First-principles data

Formula; Space group; System; Method; Remark; Result
low-k organosilicate glass (SiCOH) with a 1:3 CH3:Si ratio (Si30C10O55H30 supercell); -; one CO2 molecule, diffusion bottleneck in a single cell, its center 2.36 Å from the closest atom of the guest-free glass, closest contact d(O–H) = 2.35 Å; PBE0-D3(BJ) on r2SCAN+rVV10 geometries; "not checked against measurements; the glass is a bond-switching model; one of the path's saddles is unconfirmed, so the barrier may be too low"; "barrier to permeation (highest point of the easiest path through the glass, relative to the free gas) 0.57 eV; barrier to diffusion (highest point of the easiest path through the glass, relative to the lowest site) 0.94 eV"
monoclinic (P21/c) HfO2 with Y on 12.5% of the cation sites and compensating vacancies on 3.12% of the O sites, with the dopants filling adjacent cation planes in turn, normal to the polar phase's a axis; -; fully relaxed Hf28Y4O62 supercell; DFT (PBEsol); -; "shortest edge of the pseudocubic cell 5.147 Å; middle edge of the pseudocubic cell 5.187 Å; longest edge of the pseudocubic cell 5.309 Å"
Al6/Ag(111); -; best structure from the search, no reaction with the substrate; DFT (PBEsol); the same calculation in r2SCAN+rVV10 missed its lab check; "binding energy per atom against isolated adatoms (positive if bound) 0.67 eV; energy to detach one atom as an isolated adatom 0.99 eV; energy per atom relative to the bulk metal 0.25 eV; binding energy per atom against free atoms (positive if bound) 3.56 eV; energy to split into adsorbed clusters of 4 and 2 atoms 1.49 eV; energy to split into adsorbed clusters of 3 and 3 atoms 1.58 eV"
rutile GeO2; -; silicon–vacancy defect pair (Si_Ge–V_Ge), in the lowest-energy configuration along its migration path; HSE06 hybrid DFT; "a rival form or path lies close; not checked against measurements"; "relaxation volume (charge -4, Fermi level at the valence band top) 6.4 Å³; relaxation volume (charge -4, Fermi level at the conduction band bottom) -27.4 Å³"
oxygen vacancy in amorphous Ga–Zn–O (Ga:Zn = 5:1); -; sample mean, EF at the conduction-band edge, referenced to ½O2; r2SCAN meta-GGA; "a learned potential made the glass; not checked against measurements"; lowest formation energy plus long-range migration barrier (charge +2) 4.79 eV
paratellurite (TeO2); -; sodium interstitial defect; r2SCAN with HSE06 band edges; "the carriers may be the host's own; a lower state may be missing; a further charge may be stable"; only stable charge 1 e
a-HfSiO4; -; one N2 molecule, static geometry at the minimum-energy site of one simulation cell, centre 2.59 Å from the closest atom of the guest-free glass, closest contact N···O = 2.65 Å; r2SCAN+rVV10; a learned potential made the glass; "harmonic wavenumber of the guest with the glass held still (highest mode) 2500 cm-1; harmonic wavenumber of the guest with the glass held still (2nd highest mode) 220 cm-1; harmonic wavenumber of the guest with the glass held still (3rd highest mode) 200 cm-1; harmonic wavenumber of the guest with the glass held still (4th highest mode) 140 cm-1; harmonic wavenumber of the guest with the glass held still (5th highest mode) 120 cm-1; harmonic wavenumber of the guest with the glass held still (6th highest mode) 70 cm-1"
diamond cubic Si; Fd-3m; substitutional nickel impurity, charge +1, spin 1/2, about C3v symmetry, nucleus: Si with 4 Si at 2.36 Å, 7.64 Å from the atom with the most spin, mean of 3 alike; r2SCAN on HSE06 geometries; sensitive to the k-mesh; net spin on the atom (in its Voronoi cell) 0.009 electrons